Simulation summary

Crystal, Space group, Case, Method, Calculated band gap [eV]
MgZr2N3(001) surface, Pnma, 14.3 Å thick, DFT (r2SCAN), 0.0
Li4OBr2, Fmmm, -, CAM-B3LYP, 9.2